First-principles data

According to vdW-DF-C09, Cd substituting for Mg in Mg4Co (space group I4/m) (1 in 20) (remark: doubtful: it includes the strain energy of another functional's geometry) has an energy of substitution of -0.18 eV.
At the GGA-PBEsol level, a neutral chromium-on-iron antisite (CrFe) in tetragonal Cr₂FeGaN (space group P4/mmm, #123) (30 atoms per supercell) shows a near-Fermi-level density of states (DOS, window half-width ≈ 0.4 eV) of 0.968 states/eV per atom, a spin polarization near the Fermi level of -4.15 %, a net spin magnetic moment per cell of 7.198 μ_B and a largest atomic spin magnetic moment of 1.165 μ_B.
At the SG4 level, the (001) face of monoclinic TaO₂ (tantalum dioxide) (space group P2₁/c, #14) (thickness t = 10.1 Å) shows an ionization potential (IP) of 4.20 eV.
At the GGA-PBEsol level, the (110) surface of Au3Ag2In2 (space group C2/m) (7.6 Å film) shows a near-Fermi-level density of states (DOS, window half-width ≈ 0.2 eV) of 0.325 states/eV per atom.